A Si atom (bonded to 2 O at 1.60 to 1.62 Å, 1 N at 1.72 Å and 1 Si at 2.39 Å; bonded to the added N; 0.6 Å into the Si from the interface) at a regular Si-Si bond with added H and NH2 (charge 0; 0.4 Å into the Si from the interface) in a stack of atomistic model 2 of SiO2 on the (001) surface of silicon was studied in r2SCAN ΔSCF on HSE06 geometries (remark: atoms' shifts narrowly missed their lab check; one small model of the interface; the frozen core made Si's shifts 12% too large in test molecules), where its core-level Si 2p binding-energy shift (relative to the same atom without the defect) equals 0.43 eV.